Computed values

scandium manganese silicide (ScMnSi) (space group P6̄2m, no. 189), (112̄1) face by PET-MAD, on structures that it relaxed and DFT didn't (remark: on the MnSi side of (11−21), next to Mn and Sc) => barrier to splitting adsorbed CH4 by a learned potential, which relaxed the structures 0.32 eV, transition-state energy for splitting CH4 by a learned potential, which relaxed the structures -0.12 eV, energy of CH4's fragments side by side by a learned potential, which relaxed the structures -1.42 eV